Simulation summary

Q: What does rev-vdW-DF2 give for the elementary step TaNF2* → TaNF* + F* on the N-terminated (10-11) surface of ε-phase TaN (remark: this method puts whole depositions too far uphill)?
A: The reaction energy with each species adsorbed separately is -0.10 eV.

Task: estimate the rev-vdW-DF2//r2SCAN+rVV10 result for the reaction SiPh(OMe)3 → C9H13O3Si* + H* (by C-H scission, with the H going to the surface's N; SiPh(OMe)3 = trimethoxy(phenyl)silane) on clean TiN(100) surface (cell footprint 1.16 nm²) (remark: r2SCAN+rVV10 missed its lab check on barriers; crowded by its periodic images).
Answer: activation energy Ea referenced to the adsorbed state 1.35 eV

Q: What does LAK on r2SCAN geometries give for an O atom (bonded to 1 In, 2 Ga and 1 Zn at 1.88 to 2.28 Å) in amorphous In-Ga-Zn-O (In:Ga:Zn = 2:2:1) (pristine, quenched model 3) (remark: such values missed their lab check; a learned potential made the glass)?
A: The electric quadrupole coupling constant C_Q of the O-17 nucleus is 2.90 MHz.

Task: estimate the rev-vdW-DF2//r2SCAN+rVV10 result for the reaction Hf(NMe2)4 → C8H23HfN4* + H* (by C-H scission; Hf(NMe2)4 = tetrakis(dimethylamido)hafnium) at a full inhibitor layer of ethanethiol (bound by EtSH → C2H5S* + ½ H2; 6.3 per nm²), less one molecule per cell, on clean Ru(0001) (cell footprint 1.57 nm²) (remark: not checked against measurements).
Answer: ΔE‡ relative to the separated reactants 1.34 eV, activation energy Ea referenced to the adsorbed state 1.89 eV and transition-state destabilization by the inhibitor (positive if raised), inhibited minus uninhibited surface at their respective best sites 4.18 eV

Task: estimate the r2SCAN + T-matrix result for scandium substituting for carbon in 3C-SiC (F-43m) (+3 charge state, Sc relaxes to an interstitial-like position next to the vacated site) (remark: not checked against measurements; the defect's scattering is probably a little low; a weak resonance can come from the cell's size; rough, as an atom is too loosely held to be harmonic).
Answer: ν_res for phonon scattering 1.6 THz

Q: What does rev-vdW-DF2//r2SCAN+rVV10 give for the reaction MoO2Cl2 → MoO2Cl* + Cl* at a full inhibitor layer of butyl(dimethylamino)dimethylsilane (bound by SiMe2(nBu)(NMe2) → SiC8H20N* + ½ H2; 2.0 per nm²), less one molecule per cell, on bare Mo(110) (1.54 nm² cell) (remark: not checked against measurements)?
A: The energy of the adsorbed products relative to the separated reactants is -5.04 eV.

Q: What does LDA give for vacancy-compensated Ba-doped Pca2₁ Hf0.5Zr0.5O2, Ba on 3.12% of cation sites and vacancies on 1.56% of O sites (single-domain (001) epitaxial film at 0% in-plane biaxial strain, single Zr16Hf15BaO63 SQS, 1 ∥ long axis, 3 ∥ polarization defined relative to the fluorite phase) (remark: not checked against measurements)?
A: The elastic tensor component C44 is 88 GPa, the elastic tensor component C55 is 90 GPa and the elastic tensor component C66 is 122 GPa.

Q: What does rev-vdW-DF2 give for CH2OH(ads) → CH2(ads) + OH(ads) on Si-terminated t-MoSi2(112) (remark: not checked against measurements)?
A: The reaction energy with each species adsorbed separately is -1.39 eV.

Task: estimate the r2SCAN+rVV10 result for polar orthorhombic (Pca21) HfO2 with Mn on 9.38% of the cation sites and compensating vacancies on 4.69% of the O sites (stress-free, one quasi-random Hf29Mn3O61 cell, single domain, axis 1 the long one and 3 along the polarization as counted from fluorite) (remark: not checked against measurements; the polar phase is strongly distorted).
Answer: piezoelectric coefficient e33 0.73 C/m², piezoelectric coefficient e31 1.33 C/m², piezoelectric coefficient e32 -0.12 C/m², piezoelectric coefficient e15 0.12 C/m² and piezoelectric coefficient e24 0.88 C/m²

Q: What does HSE06 give for vacant O site near the boundary between non-crystalline SiO2 and non-crystalline InGaZnO4 (model 2) (6.4 Å into the amorphous InGaZnO4 from interface 2, total charge +2, reaction: H in the O vacancy + H on a nearby anion → the vacancy + H2) (remark: one path at one site in one model; not checked against measurements)?
A: The barrier for the forward reaction is 1.35 eV, the reverse barrier is 0.43 eV and the reaction energy is 0.91 eV.

Q: What does ωB97X-D3(BJ) give for gaseous C2F (name: fluoroethynyl radical)?
A: The zero-point energy is 0.200 eV.

Task: estimate the scalar-relativistic r2SCAN result for a neutral Sb atom interacting with a neutral Au atom in vacuum (lowest electronic state found, head-on collision, vs. center-of-mass energy) (remark: not checked against measurements).
Answer: distance of closest approach r0 at E = 1000 eV 0.766 Å and distance of closest approach r0 at E = 3000 eV 0.564 Å

Q: What does ωB97M-V//ωB97X-D3(BJ) give for the electron-induced heterolytic dissociation CH2FCF3 → CF3⁻ + CH2F⁺ in the gas phase (parent molecule: 1,1,1,2-tetrafluoroethane) (remark: not checked against measurements)?
A: The thermochemical threshold at 0 K is 11.31 eV.

Q: What does r2SCAN-D4//ωB97X-D3(BJ) give for the gas-phase dissociation SiMe2(NH2) → SiMe2 + NH2 (remark: not checked against measurements)?
A: The bond dissociation energy D_0 is 3.59 eV.

Task: estimate the r²SCAN result for nickel substituting for hafnium in monoclinic HfO2 (P21/c) (μ_tot(q = 0) = 2 μB, μ_tot(q = -1) = 1 μB) (remark: the spin is unsure).
Answer: total mass-weighted distortion ΔQ (0/-1) 2.92 amu^½ Å and ΔR_max between charge states 0 and -1 0.15 Å

Q: What does r²SCAN give for hydrogen trapped by the silicon vacancy in Pd2Si (P-62m) (energetically most favorable Si site, H adjacent to 3 Pd) (remark: rough, from a coarse k-mesh)?
A: The defect relaxation volume is -0.9 Å3.

Q: What does RPBE//ωB97M-V give for the gas-phase reaction MoH2Cp2 → MoCp2 + H2 (remark: the same calculation in ωB97M-V missed its lab check on main-group barriers; a bond opens before this saddle, over an unknown barrier; the products need a change of spin)?
A: The enthalpy of activation at 298 K for a single step is 140.0 kJ mol⁻¹.

Task: estimate the r²SCAN result for an O2 molecule at an interstitial site in amorphous InGaZnO with an In:Ga:Zn ratio of 5:1:6 (at a site beside a void where it rests at charge 0 as a triplet O2 molecule, with O bonded to Zn at 2.33 Å, and O bonded to In at 2.56 Å) (remark: a learned potential made the glass; not checked against measurements, and a related check on crystals missed; one site in one model; includes a lasting rearrangement of the glass).
Answer: correlation energy U 0.42 eV

Q: What does harmonic transition-state theory on rev-vdW-DF2 give for the reaction Al(CH3CH(CH3)O)Cl2* → Al(CH3CH(CH3)O)Cl* + Cl* on Al-terminated Al3Ti(110) (remark: this method missed its lab check on barriers)?
A: The log₁₀ of the forward rate constant kf (s⁻¹) at 200 °C is 9.8, the log₁₀ of the forward rate constant kf (s⁻¹) at 300 °C is 10.3, the log₁₀ of the forward rate constant kf (s⁻¹) at 400 °C is 10.7, the log10(k_rev/s⁻¹) at 300 °C, per site at unit coverages is 12.7 and the log10 of the reaction probability per incident gas molecule at 300 °C is 0.0.

Task: estimate the HSE06 result for an H interstitial defect near the Al2O3–GaN(0001) interface (0.8 Å into the GaN from interface 2, the N face, (000-1), of GaN against Al2O3, bonded to 1 N at charge +1, bonded to 3 Al at charge -1, Fermi level at the VBM of GaN, against H2 molecules) (remark: one site in one model; the H stays a proton, with its electrons on the stack's own atoms; not checked against measurements).
Answer: formation energy of the defect with charge q = 0 2.56 eV

Task: estimate the HISS result for indium substituting for gallium paired with a nitrogen vacancy in GaN (μ_tot(q = +2) = 1 μB, μ_tot(q = +1) = 0 μB) (remark: such values missed their lab check).
Answer: emission linewidth at 0 K for electron capture by the +2 charge state 0.41 eV

Q: What does r2SCAN + spin-orbit coupling + Boltzmann transport with a constant mean free path give for LuPdSn (P-62m) (r2SCAN lattice parameters and atomic positions) (remark: the same calculation in r2SCAN missed its lab check; so anisotropic that a polycrystal's value can lie far from the mean)?
A: The ordinary Hall effect (OHE) coefficient in a weak a-axis magnetic field at 295 K (negative for electrons) is 0.990 ×10⁻¹⁰ m³/C, the normal Hall coefficient at 295 K in a weak magnetic field parallel to c (negative for n-type conduction) is 24.0 ×10⁻¹⁰ m³/C and the 295 K ordinary Hall coeff. (low field, avg. over directions, − for electrons, + for holes) is 8.67 ×10⁻¹⁰ m³/C.

Task: estimate the LDA result for Gd-substituted wurtzite Al0.75Sc0.25N (16.7% cation-site substitution) (stress-free, Al28Sc12Gd8N48 SQS supercell, one configuration) (remark: the same calculation in r2SCAN+rVV10 missed its lab check).
Answer: thickness-mode electromechanical coupling coefficient kt² 21.8 %

Q: What does LAK give for oxygen vacancy in TaN(001)/a-HfO2/TaN(001) stack (+4.8 O/nm²) (N = 8.0×10¹³ cm⁻², a-HfO2 site coordinated to 3 Hf, 4.1 Å from the electrode's outermost plane at interface 1) (remark: one site in one model; includes a wider rearrangement of the stack; not checked against measurements)?
A: The formation energy at the metal gate Fermi level, chemical potential from O2 molecules is 5.92 eV, the ΔE(O at this site + existing V_N in electrode → O on the N site), negative if downhill is 4.28 eV and the E(O moved to nearer interface) − E(O at this site) is 2.53 eV.